Y-Mg-Cu compound Y₅Mg₁₃Cu₅ (No. 63), (021) face, outermost layer Mg, subsurface Mg, Mg (out of YMg₂Cu), Mg, Cu, YMg, YMgCu (out of YMg₂Cu) and Mg
functional: r2SCAN meta-GGA
work function: 3.36 eV

TiPt5Ga (P4/mmm), (100) surface, ending in Pt3Ga over TiPt2
functional: r2SCAN meta-GGA
work function: 5.12 eV

scandium tantalum carbide (ScTa₄C₄) (No. 87), (101) face, outermost layer Ta, subsurface C and Ta
functional: r2SCAN meta-GGA
work function: 3.70 eV

manganese arsenide (Mn₄As₃) (No. 12), (201̄) face, outermost layer Mn, subsurface MnAs
functional: r2SCAN meta-GGA
work function: 3.75 eV

Y3AlC3 (Pmma), (001) surface, ending in C over 2 Y
functional: r2SCAN+rVV10
work function: 3.42 eV

palladium germanide (Pd₂₁Ge₈) (No. 88), (100) face, outermost layer Pd₀.₅Ge (out of PdGe), subsurface 2 Pd
functional: r2SCAN meta-GGA
work function: 4.70 eV

MnV₃(PO₄)₄(010) (No. 6), outermost layer 2 O, subsurface MnVP₂O₄
functional: r2SCAN meta-GGA
work function: 6.23 eV

Gd₂CCl(011̄2) (No. 166), outermost layer Gd, subsurface CCl
functional: r2SCAN meta-GGA
work function: 3.13 eV

Ti-Nb-Fe compound TiNbFe₄ (No. 216), (111) face, outermost layer Ti, subsurface 3 Fe
functional: r2SCAN meta-GGA
work function: 3.08 eV

Pt-Pd-Sn compound Pt₂PdSn (No. 123), (111) face, outermost layer Pt₂PdSn, subsurface Pt₂PdSn
functional: r2SCAN meta-GGA
work function: 5.03 eV

Y-Ag-Au compound Y₄Ag₃Au (No. 123), (100) face, outermost layer Ag₂Au (out of Ag₃Au), subsurface 4 Y
functional: r2SCAN meta-GGA
work function: 4.05 eV

Mo-Al compound MoAl₄ (No. 8), (001) face, outermost layer 2 Al, subsurface Al
functional: r2SCAN meta-GGA
work function: 4.18 eV

LuCo2Ge2 (I4/mmm), (103) surface, ending in Co over Ge
functional: r2SCAN meta-GGA
work function: 4.38 eV

ScCrPd6 (P4/mmm), (001) surface, ending in 2 Pd over ScPd
functional: r2SCAN meta-GGA
work function: 4.79 eV

Zr2NbZn (P4/mmm), (100) surface, ending in 2 Zr over NbZn
functional: r2SCAN meta-GGA
work function: 3.43 eV

Mn-Fe-Al compound MnFeAl₂ (No. 47), (001) face, outermost layer Al, subsurface Fe
functional: r2SCAN meta-GGA
work function: 3.66 eV

Ti₅CN₄(0001) (No. 166), outermost layer a half layer of Ti, subsurface N, Ti, N and Ti
functional: r2SCAN meta-GGA
work function: 3.72 eV

iron cobalt germanide (FeCo₂Ge₂) (No. 51), (100) face, outermost layer Co (out of FeCo), subsurface CoGe₂
functional: r2SCAN meta-GGA
work function: 4.27 eV

VCoP (Pnma), (210) surface, ending in P over V
functional: r2SCAN meta-GGA
work function: 4.51 eV

iron aluminum silicide (Fe₄AlSi₃) (No. 123), (101) face, outermost layer AlSi, subsurface 2 Fe
functional: r2SCAN meta-GGA
work function: 5.01 eV

strontium platinum silicide (Sr₃Pt₄Si₂) (No. 12), (001) face, outermost layer Pt, subsurface SrSi
functional: r2SCAN meta-GGA
work function: 3.42 eV

Lu-In compound Lu₂In (No. 194), (0001) face, outermost layer Lu, subsurface LuIn
functional: r2SCAN meta-GGA
work function: 2.66 eV

plutonium technetium boride (PuTcB₄) (No. 55), (010) face, outermost layer 2 B, subsurface Pu
functional: r2SCAN meta-GGA
work function: 3.85 eV

lanthanum iridium boride (LaIr₄B₄) (No. 86), (130) face, outermost layer B, subsurface B and Ir
functional: r2SCAN meta-GGA
work function: 4.44 eV

barium niobium oxide (Ba₉Nb₁₀O₃₀) (No. 2), (010) face, outermost layer O, subsurface NbO₂
functional: r2SCAN meta-GGA
work function: 2.85 eV

iron aluminum silicide (Fe₅Al₄Si) (No. 123), (001) face, outermost layer Al, subsurface Fe, Al and Fe
functional: r2SCAN meta-GGA
work function: 4.29 eV

Er-Hg compound ErHg₃ (No. 194), (101̄0) face, outermost layer 2 Hg, subsurface ErHg
functional: r2SCAN meta-GGA
work function: 4.11 eV

iridium palladium boride (IrPdB) (No. 43), (111) face, outermost layer B, subsurface Ir
functional: r2SCAN meta-GGA
work function: 5.15 eV

Y-Sc-Zr compound YSc₆Zr (No. 187), (101̄1) face, outermost layer YSc, subsurface ScZr
functional: r2SCAN meta-GGA
work function: 3.12 eV

Fe3Ni (R-3m), (02-21) surface, ending in Fe3Ni over Fe3Ni
functional: r2SCAN meta-GGA
work function: 4.85 eV

Ta-W compound TaW (No. 12), (001) face, outermost layer Ta, subsurface Ta and W
functional: r2SCAN meta-GGA
work function: 3.89 eV

YbNi5 (P6/mmm), (10-11) surface, ending in Ni over Ni and Ni
functional: r2SCAN meta-GGA
work function: 4.27 eV